DFT results

Ti3CoZn2 in P4/mmm by r2SCAN meta-GGA => absorption of a small sphere in water (400 to 700 nm) 12 μm²/μm³, absorption of a small sphere in water (700 to 1350 nm) 4.7 μm²/μm³
Ga3CuPt4Ba2 in #115 by r2SCAN meta-GGA => absorption of a small sphere in water (400 to 700 nm) 23 μm²/μm³, absorption of a small sphere in water (700 to 1350 nm) 6.6 μm²/μm³